Computed values

RPBE gives a single Re adatom on W(110) (remark: the same calculation in r2SCAN+rVV10 missed its lab check on metal adatoms) an adsorption energy from the free atom (negative if bound) of -6.351 eV. HSE06 on r2SCAN geometries gives an extra Ru atom in organosilicate glass (SiCOH) with CH2 as a quarter of its bridges (mean over cells' lowest sites) (remark: not checked against measurements; the glass is a bond-switching model; charge or spin leaves the guest in some cells; an electronic state is unsure; inside a band) a transition level above valence band (+3/+2) of -0.91 eV. PBEsol + Boltzmann transport with a constant mean free path predicts that La3 Sn5 [Cmcm] (r²SCAN geometry, b < a < c setting) (remark: not checked against measurements) has a transverse orbital magnetoresistance Δρ/ρ (averaged over three axes, with field times mean free path at 100 T nm) of 5.2 %, a transverse orbital magnetoresistance Δρ/ρ (averaged over three axes, with field times mean free path at 1000 T nm) of 93 %, a longitudinal orbital magnetoresistance Δρ/ρ (averaged over three axes, with field times mean free path at 100 T nm) of 3.0 % and a longitudinal orbital magnetoresistance Δρ/ρ (averaged over three axes, with field times mean free path at 1000 T nm) of 42 %. rev-vdW-DF2 gives acetylacetone (enol) adsorbed on TiN(111), with a full layer of O in the places of the next N (coverage 1.08 × 10¹⁴ cm⁻², molecular state) (remark: an idealized termination; at best metastable, as a reacted form is lower in r2SCAN+rVV10; a bond of the surface opens) a shortest bond from adsorbate O to surface Ti of 1.92 Å. transition-state theory on ωB97M-V//r2SCAN+rVV10 predicts that (diisopropylamino)silane adsorbed on a-Si3N4 surface bearing 4.3 NH2 groups and 4.3 NH groups per nm² (supercell area of 1.16 nm²) (remark: not checked against measurements; one patch of a glass that a learned potential made; the slab has a lower form) has a Arrhenius activation energy of molecular desorption (250 °C) of 0.67 eV, a log10 of the rate constant of molecular desorption in s⁻¹ (150 °C) of 9.8, a log10 of the rate constant of molecular desorption in s⁻¹ (250 °C) of 11.3, a log10 of the rate constant of molecular desorption in s⁻¹ (350 °C) of 12.3 and a log10 of the rate constant of molecular desorption in s⁻¹ (450 °C) of 13.1. rev-vdW-DF2 on r2SCAN+rVV10 geometries predicts that the reaction Si-O + HF → Si-F + H-O of one molecule with one Si-O bond in densified amorphous SiO2 (at one 1.63 Å bond picked as typical, with the attacked Si bonded to 4 O, and the leaving O to 2 Si at an angle of 131° to the bond) (remark: not checked against measurements; the glass is a bond-switching model) has an energy of the molecule beside the bond before it reacts (relative to the free gas and the empty glass) of -0.25 eV. r2SCAN-D4//ωB97X-D3(BJ) gives gaseous MoCl5(OMe2) (name: pentachloro(dimethyl ether)molybdenum) (remark: not checked against measurements) a vertical ionization energy of 8.32 eV, an adiabatic ionization energy of 8.29 eV, a vertical electron affinity of 3.23 eV, an adiabatic electron affinity of 3.59 eV and an anion vertical detachment energy of 3.64 eV. HSE06 predicts that polar orthorhombic (Pca21) ZrO2 with Al on 12.5% of the cation sites and compensating vacancies on 3.12% of the O sites, with the dopants filling adjacent cation planes in turn, normal to the polar phase's b axis (unstrained Zr28Al4O62 supercell) (remark: not checked against measurements; the polar phase is strongly distorted) has a Hill bulk modulus of 185 GPa and a Hill shear modulus of 79 GPa. ωB97M-V without VV10//ωB97X-D3(BJ) gives gaseous InHF2 (name: difluorohydridoindium) (remark: not checked against measurements) a mean static electronic polarizability of 4.84 Å³. r2SCAN on r2SCAN+rVV10 geometries gives a freestanding (-111)-oriented monoclinic HfO2 (P21/c) thin film with a thickness of 3 cation layers (uncapped, lattice free to relax in plane, pre-relaxation areas) (remark: not checked against measurements) a surface energy (mean of both faces) of 1.23 J/m2, an energy relative to the bulk monoclinic (P21/c) phase of 555.9 meV per cation and a magnitude of the difference between its faces' vacuum levels of 0.00 eV. r2SCAN gives a free-standing (111) nanofilm (thickness 0.61 nm) of cobalt disilicide (CoSi2) [Fm-3m] (6 atomic layers thick, terminated on each side by Si 0.77 Å above the next Co plane before relaxation, current in the [1-21] direction at 300 K) (remark: not checked against measurements) a ballistic conductance per width of 8.20 G₀/nm, a ballistic conductance per cross-sectional area of 1.04 ×10¹⁵ S/m², a ratio to the bulk's ballistic conductance per area of 1.28 and a ratio to the bulk's conductivity (at the same constant relaxation time) of 1.07. LDA predicts that wurtzite ZnO doped with Na on 4.17% of cation sites and charge-compensated by vacancies on 2.08% of the O sites (fully relaxed, single Zn46Na2O47 SQS, single domain) (remark: the same calculation in r2SCAN+rVV10 missed its lab check) has a piezoelectric constant d33 of 13.2 pm/V, a piezoelectric constant d31 of -6.5 pm/V, a piezoelectric constant d15 of -14.8 pm/V and a piezoelectric constant d33,f of a clamped film (along c) of 6.22 pm/V. r2SCAN-D4//ωB97X-D3(BJ) predicts that the dissociative attachment process e + TaHF3 → H + TaF3⁻ in the gas phase (remark: not checked against measurements) has a thermochemical threshold energy at 0 K of 2.00 eV. RPBE//rev-vdW-DF2 predicts that the reaction Al(CH3CH(CH2)CH3)2(acac)* → Al(CH3CH(CH2)CH3)2* + acac* on Al/Ir-terminated IrAl(110) (acac: acetylacetonate) (remark: an earlier saddle may be higher; no saddle, and the path may rise further) has an energy of the proposed path's top relative to the gas-phase reactant of 1.69 eV. r2SCAN+rVV10 predicts that a 5-layer stack of BN in Ab Ca Ab Ba Ac stacking (anion positions in capital letters, lowest atomic plane first) (remark: not checked against measurements) has a mean electrostatic potential at layer 2's atoms minus layer 1's (from the bottom) of -90.4 mV, an electron transfer upward from layer 1 to layer 2 of 2.99 ×10¹² cm⁻², a mean electrostatic potential at layer 3's atoms minus layer 2's (from the bottom) of 121.7 mV, an electron transfer upward from layer 2 to layer 3 of -3.28 ×10¹² cm⁻², a mean electrostatic potential at layer 4's atoms minus layer 3's (from the bottom) of 2.8 mV and an electron transfer upward from layer 3 to layer 4 of 0.02 ×10¹² cm⁻². ωB97M-V/SMD//B3LYP-D4 gives the intermediate in the aqueous cleavage of the Si-O bond of Si(OH)3-OGa(OH)2(H2O) (a cluster model of a silicate of Ga) by F⁻ (3 further explicit waters, etchant at 1 mol/L, associative path; at this point: adduct) a Si-O Wiberg bond order (bond to the leaving group) of 0.46, an intrinsic atomic orbital charge on the central Si of 1.92 e, an intrinsic atomic orbital charge on the leaving O of -0.84 e and a Si-F Wiberg bond order (new bond) of 0.49. HSE06 (partly with r2SCAN force constants) + T-matrix and Boltzmann transport gives As(Ga) in gallium(III) nitride (GaN) (defect charge q = 0, orientation-averaged) (remark: the same calculation in r2SCAN missed its lab check) a threshold defect concentration (lowering the lattice thermal conductivity at 300 K by 10%) of 6.2e+18 cm⁻³ and a threshold defect concentration (lowering the lattice thermal conductivity at 300 K by 50%) of 9.5e+19 cm⁻³. r2SCAN gives an O atom (bonded to 1 In, 1 Ga and 1 Zn; 2.68 Å from the defect) at interstitial H (charge -1; as H on metal; nearest metals Zn at 1.6 Å, In at 2.1 Å, In at 2.9 Å, In at 3.0 Å and In at 3.1 Å) in non-crystalline In–Ga–Zn oxide with [In]:[Ga]:[Zn] = 4:2:3 (remark: not checked against measurements; a learned potential made the glass; usually not the lowest form at this charge; without the cell's charged background, about 0.2 eV higher per unit of positive charge; with the core hole its sign may differ) an initial-state O 1s binding-energy shift (relative to its element's mean in the defect-free film) of -0.01 eV and an initial-state O 1s binding-energy shift (relative to the same atom without the defect) of -0.12 eV. PBEsol ΔSCF on r2SCAN+rVV10 geometries predicts that a Si atom (bonded to 2 H and 2 Cl, and to O of the surface) of intact adsorbed SiH2Cl2 on amorphous InGaZnO4 surface at a coverage of 6.9 OH per nm² (coverage = 0.86/nm2) (remark: not checked against measurements; one small patch, and a learned potential made the glass; the surface is metastable, as it has a lower form; at best metastable, as a reacted form is lower) has a core-level Si 2p3/2 binding-energy shift (relative to Si bonded to 2 H and 2 Cl in gaseous SiH2Cl2) of -1.86 eV. r2SCAN+rVV10 gives a Cl atom (bonded to Al and 2 Ni of the surface) of reacted SnCl4 (split into Cl3Sn (on Al and Ni) and Cl (on Al and Ni)) on clean NiAl(110) slab (coverage = 1.08/nm2) (remark: other products may be lower) a bond length Cl-Al (to the surface) of 2.27 Å, a shortest bond length Cl-Ni (to the surface) of 2.38 Å, a longest bond length Cl-Ni (to the surface) of 2.55 Å and a height above the adsorbate-free surface's top heavy atom of 1.7 Å. r2SCAN+rVV10 gives the 8-formula-unit anatase TiO2 supercell with 1 Si substituted for Ti (P-42m phase under 0% (001) epitaxial strain, crystallographic axes of ideal anatase chosen so that a ≤ b) (remark: not checked against measurements; from finite fields, so perhaps 2-3% low) an optical permittivity along a of 5.74, an optical permittivity along b of 5.74 and an optical permittivity along c of 5.51. LAK on r2SCAN geometries gives an O atom (bonded to 3 Ga; 3.06 Å from the defect) at interstitial H (charge -1; as H on metal; nearest metals Ga at 1.5 Å, Ga at 1.9 Å, Ga at 2.9 Å, Ga at 3.2 Å and Ga at 3.3 Å) in amorphous Ga2O3 (remark: such values missed their lab check; a learned potential made the glass; usually not the lowest form at this charge) a quadrupole coupling C_Q of ¹⁷O of 5.29 MHz. rev-vdW-DF2 predicts that CH3F adsorbate on NbSi2(10-12), Si-terminated has a zero-point energy change on adsorption of 0.03 eV, a net Bader charge on the adsorbate of -0.06 e, a work function change on adsorption (one adsorbate per 1.53 nm²) of -0.43 eV and a highest harmonic wavenumber of the adsorbate of 3062 cm-1. rev-vdW-DF2 gives one Cr atom on free-standing monolayer 1H-TaS2 with one S vacancy in the upper face (remark: the same calculation in r2SCAN+rVV10 missed its lab check) a binding energy (at its deepest site, against the free atom, positive if bound) of 3.16 eV, an energy relative to the free atom (at the transition state for passing through) of -0.90 eV, an energy relative to bulk Cr (at its deepest site) of 1.17 eV, an energy relative to bulk Cr (at the transition state for passing through) of 3.44 eV, an energy relative to an adatom on the pristine sheet (at its deepest site) of 0.47 eV and an energy relative to an adatom on the pristine sheet (at the transition state for passing through) of 2.74 eV. rev-vdW-DF2 predicts that SiH3(NEt2) adsorbed on bare cubic TaN(100), distorted (coverage 0.65 × 10¹⁴ cm⁻², molecular state) (remark: the thin slab distorts; the surface is metastable, as it has a lower form; at best metastable, as a reacted form is lower in r2SCAN+rVV10) has a shortest bond from adsorbate Si to surface N of 1.76 Å. PBEsol gives a 2-atom Au cluster on Cu(100) (lowest form found, unreacted with the surface) (remark: the same calculation in r2SCAN+rVV10 missed its lab check) a binding energy per atom against isolated adatoms (positive if bound) of 0.09 eV, an energy to detach one atom as an isolated adatom of 0.18 eV, an energy per atom relative to the bulk metal of -0.01 eV and a binding energy per atom against free atoms (positive if bound) of 3.74 eV. transition-state theory on optB88-vdW//r2SCAN+rVV10 predicts that the reaction Hf(NEtMe)4 → Hf(NEtMe)3* + NEtMe* (with further changes of bonds; Hf(NEtMe)4 = tetrakis(ethylmethylamido)hafnium) on native oxide of Co metal (wurtzite CoO(0001) model, 5.7 bridging OH groups per nm²) (surface cell area 1.40 nm², p = 10 Pa) (remark: r2SCAN+rVV10 missed its lab check on sticking probabilities; a higher saddle may lie on the way; includes a rearrangement of the surface; other bonds change too; the product can fall back, so it assumes a further step that takes 1 s; this method nearly closes the oxide's gap; with estimated vibrations) has a log10 of the net rate per site in s⁻¹, ignoring competing reactions (150 °C) of 4.1, a log10 of the net rate per site in s⁻¹, ignoring competing reactions (250 °C) of 4.1, a log10 of the net rate per site in s⁻¹, ignoring competing reactions (350 °C) of 3.3 and a log10 of the net rate per site in s⁻¹, ignoring competing reactions (450 °C) of 0.2. harmonic transition-state theory on optB88-vdW//rev-vdW-DF2 predicts that the dissociation of adsorbed CO2 into adsorbed CO and O on O-precovered Rh(211) (15.0 O atoms per nm²) (A = 1.07 nm²) (remark: the same calculation in rev-vdW-DF2 missed its lab check on clean surfaces' barriers; the surface itself rearranges; the barrier may be too high, as the path starts above the reactants' lowest state; the layer rearranges into a higher form than its reference, and a lower one may exist; the search may have missed a lower arrangement of the layer) has a log10 of the forward rate constant in s⁻¹ (200 °C) of -17.3, a log10 of the forward rate constant in s⁻¹ (300 °C) of -12.5 and a log10 of the forward rate constant in s⁻¹ (400 °C) of -9.1. scalar-relativistic r2SCAN predicts that an isolated system of one neutral tin atom and one neutral xenon atom (lowest state found, V(r)/(Z_1Z_2e²/4πε_0r)) (remark: not checked against measurements) has a screening function (0.8 Å apart) of 0.0159, a screening function (0.9 Å apart) of 0.0115, a screening function (1 Å apart) of 0.00816, a screening function (1.1 Å apart) of 0.00587, a screening function (1.2 Å apart) of 0.00430 and a screening function (1.3 Å apart) of 0.00320. ωB97X-D3(BJ) predicts that gaseous CrMe2⁻ (sextet, anion of: dimethylchromium) has a Hirshfeld charge on the Cr atom of 0.06 e, a Hirshfeld charge on each methyl ligand of -0.53 e, a Hirshfeld spin population on the Cr atom of 4.76 and a Hirshfeld spin population on each methyl ligand of 0.12. harmonic transition-state theory on optB88-vdW//rev-vdW-DF2 gives the surface reaction CH3OH_ads → CH3_ads + OH_ads on Mo(110) with a F precoverage of 7.1 × 10¹⁴ atoms/cm² (A = 1.12 nm²) (remark: the same calculation in rev-vdW-DF2 missed its lab check on clean surfaces' barriers; the barrier may be too high, as the path starts above the reactants' lowest state; the layer rearranges into a higher form than its reference, and a lower one may exist) a log10 of the forward rate constant in s⁻¹ (200 °C) of 1.4, a log10 of the forward rate constant in s⁻¹ (300 °C) of 3.7, a log10 of the forward rate constant in s⁻¹ (400 °C) of 5.3 and a log10 of the reaction probability per collision from the gas (300 °C, if the layer doesn't block it) of -5.7. DD-PBE0 on HSE06 geometries gives the V(Sn)–H(i) pair in rutile stannic oxide [P42/mnm] (charge -2, spin 1/2, about C1 symmetry, nucleus: Sn with 6 O at 1.94 to 2.13 Å, 2.1 Å from the atom with the most spin) (remark: the isotropic part lacks core polarization) an isotropic ¹¹⁹Sn hyperfine coupling a of 155 MHz and an axial ¹¹⁹Sn hyperfine coupling b (A∥ = a + 2b) of 6.07 MHz.